First-principles data

crystal; symmetry; case; method; remark; result
zinc oxide; -; Mg_{Zn}–V_{Zn}, charge +1, spin 3/2, about Cs symmetry, nucleus: Zn with 4 O at 1.94 to 2.01 Å, 2.01 Å from the atom with the most spin, mean of 2 alike; DD-PBE0 on HSE06 geometries; -; "zinc-67 nuclear quadrupole coupling constant (NQCC) 17.5 MHz; local spin population from Voronoi analysis 0.010 electrons"
IGZO; No. 10; N_{O}–Zn_{Ga}, Ga and Zn ordered in rows, charge +3, spin 1/2, on the O site with 1 Ga and 3 In at a mean 2.15 Å, about C1 symmetry, nucleus: Zn with 4 O at 1.88 to 2.07 Å, part of the defect, 2.74 Å from the atom with the most spin; PBEsol on HSE06 geometries; -; "zinc-67 nuclear quadrupole coupling constant (NQCC) -28.7 MHz; local spin population from Voronoi analysis 0.006 electrons"
diamond cubic Si; Fd-3m; Zn on Si's site, charge 0, spin 1, about C3v symmetry, nucleus: Zn with 4 Si at 2.34 to 2.45 Å, part of the defect and with the most spin; DFT-HSE06; "the ground state is unsure; sensitive to the k-mesh; rough, as it's sensitive to the k-mesh"; "zinc-67 nuclear quadrupole coupling constant (NQCC) -31.6 MHz; nuclear quadrupole coupling asymmetry η 0.00"